First-principles data

1. LaGa₆Al (P4/mmm), nickel incorporated on the aluminum sublattice, 1-in-4 replacement: GGA-PBEsol (remark: doubtful) substitution energy -1.29 eV
2. Cd3Hg4STe6 (P1), In substituting for Hg (site 2 of 4), 1 in 8: HSE06 (remark: doubtful: it includes the strain energy of another functional's geometry) substitution energy 0.29 eV
3. HfCrSi (Pnma), V substituting for Hf, 1 in 8: PET-MAD-S 1.6 (machine-learned potential) substitution energy 0.83 eV
4. wurtzite InAs (P6₃mc), bismuth incorporated on the indium sublattice, 1-in-18 replacement: r²SCAN (remark: doubtful) substitution energy 1.62 eV
5. B2 PdAl (Pm-3m), Ga substituting for Pd, 1 in 16: PET-OMAD-S (machine-learned potential) substitution energy 1.96 eV
6. Sc₂ZnO₄ (R3m), fluorine incorporated on the oxygen sublattice (site 2 of 4), 1-in-16 replacement: MS-PBEl (remark: doubtful: it includes the strain energy of another functional's geometry) substitution energy 1.80 eV
7. SnTiNb₂S₈ (C2), bismuth incorporated on the tin sublattice, 1-in-4 replacement: rVV10 substitution energy 0.47 eV
8. PbZn₃S₄ (P4̄3m), lithium incorporated on the zinc sublattice, 1-in-12 replacement: GGA-PBEsol substitution energy -1.05 eV
9. Cu₂InGaTe₄ (I4̄2m), aluminum incorporated on the indium sublattice, 1-in-4 replacement: HSE06 (remark: doubtful: it includes the strain energy of another functional's geometry) substitution energy -0.22 eV
10. K2HfTeO6 (Fm-3m), Nb substituting for Hf, 1 in 4: r²SCAN (remark: doubtful) substitution energy 3.43 eV
11. Sr₂SnO₄ (Cmce), indium incorporated on the tin sublattice, 1-in-4 replacement: GGA-PBEsol substitution energy 2.61 eV
12. La2Ni3IrSn4 (C222), Al substituting for Sn (site 2 of 3), 1 in 12: BEEF-vdW (remark: doubtful: it includes the strain energy of another functional's geometry) substitution energy -0.17 eV
13. CaScZn₄ (F4̄3m), aluminum incorporated on the zinc sublattice, 1-in-16 replacement: r²SCAN substitution energy -0.20 eV
14. CrAl₅ (C2/c), molybdenum incorporated on the chromium sublattice, 1-in-6 replacement: HSE06 substitution energy -2.12 eV
15. MgTi₄InC₂ (P6̄m2), gold incorporated on the magnesium sublattice, 1-in-4 replacement: r²SCAN substitution energy -1.00 eV
16. sanmartinite (ZnWO₄), sulfur incorporated on the oxygen sublattice (2-fold site), 1-in-16 replacement: r²SCAN substitution energy 3.59 eV
17. rock-salt SnTe (Fm3̄m), chlorine incorporated on the tellurium sublattice, 1-in-16 replacement: PET-MAD-S 1.6 (machine-learned potential) substitution energy -0.45 eV
18. PbSn₃Te₄ (Cmmm), antimony incorporated on the tellurium sublattice (next to 2 Pb and 4 Sn), 1-in-16 replacement: MACE-MPA-0 (machine-learned potential) substitution energy 0.84 eV
19. LaYRu₄ (F4̄3m), platinum incorporated on the ruthenium sublattice, 1-in-16 replacement: N12 (remark: doubtful: it includes the strain energy of another functional's geometry) substitution energy -1.57 eV
20. Ta6MoC7 (C2/m), Hf substituting for Ta (site 1 of 3), 1 in 18: TM (remark: doubtful: it includes the strain energy of another functional's geometry) substitution energy -0.90 eV
21. scheelite-type BaWO4 (I41/a), Ag substituting for W, 1 in 8: AM05 (remark: doubtful: it includes the strain energy of another functional's geometry) substitution energy 13.87 eV
22. Pt₂PdNi₆ (P4₂/mnm), zinc incorporated on the palladium sublattice, 1-in-4 replacement: PET-OMat-S (machine-learned potential) substitution energy -0.71 eV
23. YPd₃Al₂ (P6₃/mmc), cobalt incorporated on the palladium sublattice (4-fold site), 1-in-24 replacement: GGA-PBEsol substitution energy 1.21 eV
24. MgV₂P₂O₁₀ (C2/m), aluminum incorporated on the vanadium sublattice, 1-in-6 replacement: r²SCAN substitution energy 0.80 eV
25. stannite Cu₂HgSiTe₄, platinum incorporated on the copper sublattice, 1-in-8 replacement: r2SCAN+D3(BJ) substitution energy 0.71 eV
26. A15 Nb₃Pt (Pm3̄n), hafnium incorporated on the niobium sublattice, 1-in-24 replacement: GGA-PBEsol substitution energy -0.38 eV
27. MgRu2Ge2 (P4/mbm), Fe substituting for Ru, 1 in 12: r2SCAN+rVV10 substitution energy 1.22 eV
28. Bi₂OS₂ (Cmme), antimony incorporated on the sulfur sublattice (4-fold site), 1-in-12 replacement: r2SCAN+D3(BJ) substitution energy 2.28 eV
29. PtCoO₂ delafossite, molybdenum incorporated on the cobalt sublattice, 1-in-7 replacement: r²SCAN substitution energy 0.46 eV
30. TiGeN2O (Cc), Ga substituting for Ge, 1 in 6: MACE-MPA-0 (machine-learned potential) substitution energy -0.45 eV
31. AlB2-type ScB2 (P6/mmm), Ga substituting for B, 1 in 16: r²SCAN substitution energy 2.34 eV
32. Al₇P₅As₂ (Cm), cadmium incorporated on the aluminum sublattice (site 6 of 7), 1-in-21 replacement: MACE-MPA-0 (machine-learned potential) substitution energy 1.23 eV